We ran DD-PBE0 on HSE06 geometries on a Mn substitutional on Ti in anatase (TiO2) (charge +1, spin 2, about Cs symmetry, nucleus: Ti with 6 O at 1.91 to 1.99 Å, 3.0 Å from the atom with the most spin) (remark: hardly checked against measurements for such a metal; a lower, rearranged state exists; a state with opposed spins is lower; the ground state is unsure) and found that its isotropic HFCC of titanium-47 is -1.27 MHz and its ⁴⁷Ti anisotropic hyperfine coupling b (A∥ = a + 2b) is -0.20 MHz.